Compound, Symmetry, System, Theory, Remark, Result
"In-Ga-Zn oxide (amorphous, 2:1:3 metal atomic ratio)", -, "O atom (bonded to 2 In and 2 Zn; 3.95 Å from the defect) at interstitial H (charge -1; as H on metal; nearest metals Zn at 1.6 Å, In at 1.9 Å, Zn at 2.4 Å, Zn at 2.5 Å and Ga at 2.9 Å)", LAK on r2SCAN geometries, such values missed their lab check; a learned potential made the glass; usually not the lowest form at this charge, ¹⁷O quadrupole coupling C_Q (eQV_zz/h) -0.56 MHz
the reaction TaCl5* → TaCl4* + Cl* on Si-terminated TaSi2(10-12) precovered with 6.5 CH3 per nm², -, 1.53 nm² cell, RPBE//rev-vdW-DF2, "the surface itself rearranges; the layer rearranges into a higher form than its reference, and a lower one may exist; getting through the layer probably has a higher barrier; no saddle, and the path may rise further", "highest energy on the proposed pathway, relative to the vapor-phase reactant 3.06 eV"
amorphous In-Ga-Zn oxide (In:Ga:Zn = 2:1:2), -, "O atom (bonded to 3 In and 1 Zn; 3.06 Å from the defect) at an O vacancy holding one H (charge +1; as H on metal; the missing O was bonded to 2 In and 1 Zn; nearest metals In at 2.0 Å, Zn at 2.1 Å, In at 2.1 Å, Zn at 2.9 Å and Ga at 3.6 Å)", LAK on r2SCAN geometries, such values missed their lab check; a learned potential made the glass, ¹⁷O quadrupole coupling C_Q (eQV_zz/h) -1.42 MHz
Pd2Si, P-62m, "Na migration by the vacancy mechanism, on Pd's site, paired with a vacancy of Pd", optB86b-vdW on r2SCAN geometries, not checked against measurements, solute–vacancy binding energy (positive = attractive) 0.13 eV
sapphire (Al₂O₃), -, "W at an interstitial site, charge +2, spin 1, about S6 symmetry, nucleus: O with 4 Al at 1.86 to 2.00 Å, 3.3 Å from the atom with the most spin, mean of 6 alike", PBEsol on HSE06 geometries, -, a_iso(¹⁷O) 0.29 MHz; ¹⁷O anisotropic HFCC A_aniso (A∥ = A_iso + 2A_aniso) -0.21 MHz; oxygen-17 quadrupole coupling constant (QCC) 2.18 MHz; ∫(ρ↑ − ρ↓) dV over the atom's Voronoi cell 0.003 electrons
(2×2) phase of fcc-site O on Pt(111) at 1/4 ML coverage, -, "surface O atom (bonded to Pt, and to Ru of the adsorbate; 0.9 Å above the adsorbate-free surface's top heavy atom) beside the adsorbed product of the step RuCp2 → Ru(C5H5)* + C5H5*, surface concentration Γ = 0.94 nm⁻²", r2SCAN+rVV10, the program warned about the relaxation's electronic state; the product may have lower forms, d_O-Pt 1.98 Å; O–Ru(ads) bond length 1.80 Å
reaction Al(C2H5)2(EtCp)* → Al(C2H5)(EtCp)* + C2H5* on Al/Co-terminated CoAl(110), -, -, harmonic transition-state theory on RPBE//rev-vdW-DF2, "an adsorbate's ring lies on the surface, and has nearly left its metal", log10(kf/s⁻¹) at 200 °C 12.3; log10(kf/s⁻¹) at 300 °C 12.4; log10(kf/s⁻¹) at 400 °C 12.4
Rh(EtCp)(cod)/purge/O₂/purge/H₂/purge recipe for thermal ALD of Rh on Rh(211), -, "doses: 10 Pa for 2 s then 100 Pa for 10 s then 100 Pa for 10 s, with 5 s purges, cod: 1,5-cyclooctadiene", a mean-field microkinetic model on rev-vdW-DF2 (worse than guessing on published processes), "this model missed its lab check; every site acts as a step edge in the model; the precursor already loosens a ligand as it lands; the model has no sink for the precursor's carbon, so any that stays limits growth; saturation is unsure, as dense layers rebuild the surface; no growth of Rh; that may be false, as this functional puts deposition too far uphill", net Rh GPC at 100 °C 0.011 atoms/nm²
4H-SiC, -, "Mo incorporated on the Si sublattice, 4H polytype, charge 0, spin 1, on the quasi-cubic site of Si, about C3v symmetry, nucleus: Mo with 4 C at 2.02 to 2.07 Å, part of the defect and with the most spin", DFT-HSE06, not checked against measurements, ⁹⁵Mo quadrupolar coupling constant CQ -0.82 MHz; ηQ 0.00
amorphous In-Zn oxide (In:Zn = 1:3), -, "O atom (bonded to 1 In and 3 Zn; 3.07 Å from the defect) at an O vacancy (charge 0; the missing O was bonded to 2 In and 1 Zn; nearest metals Zn at 1.2 Å, In at 1.9 Å, In at 2.1 Å, Zn at 3.2 Å and Zn at 3.4 Å)", DFT-r2SCAN, not checked against measurements; a learned potential made the glass; with the core hole its sign may differ, initial-state O 1s core-level shift (CLS) from the mean O binding energy in the defect-free film 0.07 eV; defect-induced initial-state shift in the O 1s binding energy of the same atom 0.01 eV
pristine copper (111) surface, -, "one impact of a neutral 5 eV O atom, normal incidence, impact line 0.71 Å from one top Cu atom and 1.90 Å from another top Cu atom, slab at 0 K, at peak force on the projectile", DFT-r2SCAN, "not checked against measurements; one trajectory, not a mean", "relative potential energy (reference: substrate at rest, projectile far from the surface) 1.11 eV"
transition state of the gas-phase ligand exchange Ru(acac)2(CO)2 + BH3 → RuH(acac)(CO)2 + BH2OC(CH3)(CHC(CH3)(O)), -, "singlet path, step 1 of 2; acac: acetylacetonate", ωB97X-V, -, imaginary frequency ν‡ (absolute value) 227 cm⁻¹; total Hirshfeld charge of the reactant 1 fragment 0.37 e
m-HfO₂, -, "pair made of Ta incorporated on the Hf sublattice and Zr incorporated on the Hf sublattice, charge -1, spin 1, about C1 symmetry, nucleus: Ta with 7 O at 2.10 to 2.26 Å, part of the defect and with the most spin", r2SCAN on HSE06 geometries, -, ∫(ρ↑ − ρ↓) dV over the atom's Voronoi cell 1.169 electrons
bare Au(111), -, "ordered monolayer of the sulfonic acid C4H10O3S (R-SO3H → RSO3* + ½ H2, R = butyl), 4.58 molecules per nm², 1 per cell", BEEF-vdW on rev-vdW-DF2 geometries, not checked against measurements; without the herringbone reconstruction, SAM formation energy per molecule vs the unfunctionalized surface and gas-phase precursor (negative if exothermic) -0.01 eV; work function of the bare surface 5.34 eV
Si at the Σ13 (431)[1̄11] symmetric tilt grain boundary in bcc W, -, A = 1.02 nm² per solute, RPBE, the same calculation in r2SCAN missed its lab check, solute segregation energy to the lowest-energy site from a substitutional site in bulk W (negative if bound) -1.08 eV
N dangling bond (backed by two Si) with added F near the interface of Si₃N₄ on the polar faces of Al₀.₂₅Ga₀.₇₅N, -, 1.8 Å from the N-face Al₀.₂₅Ga₀.₇₅N (0001̄) interface (interface 2) into the amorphous Si₃N₄, DFT-HSE06, one site in one model; the passivant doesn't stay bonded at the defect; the defect moves or rebonds away from this site, "net spin magnetic moment in charge state -2 0.00 Bohr magnetons; F–Si bond length, the shortest bond of the F atom, in charge state -2 1.717 Å; Q(F) from IAO analysis, charge state -2 -0.54 e"
InGaZnO₄ (indium gallium zinc oxide), No. 10, "Ir incorporated on the Ga sublattice, Ga and Zn ordered in rows, charge 0, spin 1, about Cs symmetry, nucleus: In with 6 O at 2.15 to 2.23 Å, 3.65 Å from the atom with the most spin, mean of 2 alike", DFT-HSE06, the isotropic part lacks core polarization, smallest-magnitude principal value of the ¹¹⁵In hyperfine tensor 2.13 MHz; intermediate-magnitude principal value of the ¹¹⁵In hyperfine tensor 2.24 MHz; largest-magnitude principal value of the ¹¹⁵In hyperfine tensor 3.62 MHz
Ta₂N (tantalum nitride), No. 162, "Os incorporated on the N sublattice, energetically preferred site among the inequivalent ones", optB86b-vdW on r2SCAN geometries, not checked against measurements, solution energy of Os relative to bulk Os and N₂ 8.08 eV
V_Ga near the interface of Al₂SiO₅ with the (0001) face of GaN, -, "6.1 Å deep in GaN from interface 1, the Ga-polar (0001) face of GaN in contact with Al₂SiO₅, 4-fold N coordinated", DFT-HSE06, one site in one model; the defect moves or rebonds away from this site; not converged with the cell's size; this method missed its lab check, effective correlation energy U for defect charge q = +3 0.96 eV
gas-phase oxygen transfer Ru(cymene) + N2O → RuO(cymene) + N2, -, cymene: p-cymene, ωB97X-D3(BJ), -, interatomic distance R(Ru-O) of the newly created bond in the first product 1.71 Å; Mayer bond order of the new Ru-O bond in the first product 1.81; partial atomic charge (Hirshfeld) on Ru in product 1 0.34 e
"tetragonal SrTiO₃(001), SrO-ended, hydroxylated and restructured, bearing OH bridged between two Sr as well as lattice OH, with 1.7 HF nm⁻² adsorbed", -, 1.21 nm² surface cell, r2SCAN+rVV10, -, "avg. Bader partial charge prior to modification, surface Sr binding 1 added F 1.63 e; avg. Bader partial charge, surface Sr carrying 1 added F, after modification 1.65 e; mean d(Sr–O) of intact back bonds, pre-modification, surface Sr receiving 1 added F 2.601 Å; ⟨d(Sr–O)⟩ of the intact back bonds after modification for surface Sr bonded to 1 of the added F atoms 2.698 Å"
"In-Ga-Zn oxide (amorphous, 3:2:1 metal atomic ratio)", -, "O atom (bonded to 1 In, 1 Ga and 1 Zn; 3.55 Å from the defect) at interstitial H (charge -1; as a hydroxyl; nearest metals Ga at 2.3 Å, Ga at 2.6 Å, Zn at 2.6 Å, Ga at 2.7 Å and In at 2.9 Å)", DFT-r2SCAN, "such values missed their lab check; a learned potential made the glass; it may ionize in a larger cell; metals trap two of the electrons, and in HSE06 such forms are almost never as stable as charge +1", ¹⁷O quadrupole coupling C_Q (eQV_zz/h) 6.19 MHz; asymmetry parameter η of the electric field gradient tensor 0.32
rutile GeO₂, No. 136, "pair made of F incorporated on the O sublattice and an O monovacancy, charge 0, spin 1/2, about C2v symmetry, nucleus: O with 3 Ge at 1.87 to 1.98 Å, 1.98 Å from the atom with the most spin, mean of 2 alike", r2SCAN on HSE06 geometries, in a test radical the isotropic part was over 25% off the all-electron value, a_iso(¹⁷O) -15.8 MHz; ¹⁷O anisotropic HFCC A_aniso (A∥ = A_iso + 2A_aniso) -1.64 MHz
Ni₃Si (nickel silicide), No. 221, Cu incorporated on the Ni sublattice, PBEsol on r2SCAN geometries, not checked against measurements, solution energy of Cu relative to bulk Cu and bulk Ni 0.44 eV
GaN(0001) with Cl:Ga(top) = 3:4, -, "reaction Ga(SCH3)* + Cl* + CH3SH(g) → Ga(SCH3)2* + HCl(g) at a top Ga atom (originally bonded to 3 N and 2 Cl), 1.05 nm² surface cell", RPBE//r2SCAN+rVV10, not checked against measurements; a state may be metastable; the polar slab has an unscreened field, reaction energy of the ligand uptake step 0.42 eV
hydroxylated bixbyite In₂O₃(111) with 3.4 bridging OH/nm², -, "reaction O-H* + Ti(NMe2)4 → O-Ti(NMe2)3* + HNMe2 (first ligand exchange), 1.78 nm² surface cell", rev-vdW-DF2//r2SCAN+rVV10, not checked against measurements; other bonds change too, "ΔE_rxn from the separated reactants to the separated products -1.53 eV; reaction energy from separated reactants to adsorbed products, before desorption -2.11 eV; energy cost of desorbing the gaseous product from the surface 0.57 eV"
gas-phase dissociative ionization e⁻ + Zr(OMe)4(NCMe) → Zr(OMe)4 + MeCN⁺ + 2 e⁻, -, NCMe: acetonitrile, PBE0-D3(BJ)//ωB97X-D3(BJ), not checked against measurements, thermochemical threshold at 0 K 12.05 eV
zinc-blende GaAs, F-43m, "Si on Ga's site next to a vacancy of Ga, charge -2, Cs symmetry, local vibrational mode: the highest of 3", HSE06 at r2SCAN's lattice, -, "harmonic vibrational frequency (64-site supercell, single k-point) 405 cm⁻¹"
gas-phase protolysis Pt(MeCp)(CH3)3 + HBr → Pt(CH₃)₃Br + MeCpH, -, MeCpH: 1-methylcyclopentadiene, PW6B95-D3(BJ)//ωB97X-D3(BJ), the same calculation in ωB97M-V missed its lab check on activation energies, ΔH‡(298 K) relative to separated reactants on the singlet surface 65.6 kJ/mol
gas-phase CuI + (CH₃)₃CNH₂ ⟶ Cu((CH₃)₃CNH) + HI, -, -, PBE0-D3(BJ)//ωB97X-D3(BJ), the same calculation in ωB97M-V missed its lab check on transition metals' reaction enthalpies, ΔH_rxn at 298 K 181.3 kJ/mol
gaseous MgMe, -, name: methylmagnesium, binary-encounter-Bethe (BEB) theory on G0W0 levels//ωB97X-D3(BJ), not checked against measurements, E(σ_max) for electron-impact ionization 51 eV
Hf on W's site in amorphous WSi2, -, mean over sites, DFT-r2SCAN, not checked against measurements; a learned potential made the glass; other atoms move most in some hops; sites were chosen for an easy hop of the host's atom, ΔE‡ for the hop into a neighboring W vacancy 0.81 eV